DFT results

## Cr2ZnC (R-3m), (11-20) surface, 4.2 Å film
PBEsol results
surface energy per unit area: 2.86 J m-2

## In2ZnS2Se2 (P1), I replacing Se (I_Se) (site 2 of 2), 1 out of 10
SCAN+rVV10 results
calculated largest gap near E_F: 1.541 eV
calculated E_LUMO − E_HOMO: 0.000 eV

## ZnBi2O4 (C2/m), Ge substituting for Bi, 1 in 8
r²SCAN+rVV10 results
remark: doubtful: it includes the strain energy of another functional's geometry
substitution energy: 0.48 eV

## TaRb2F2Br4 (C2/m)
PBEsol results
B_0: 10 GPa